First-principles data

r²SCAN predicts that Ag2Ga (No. 63) has an average volume per atom of 16.9 Å³/atom.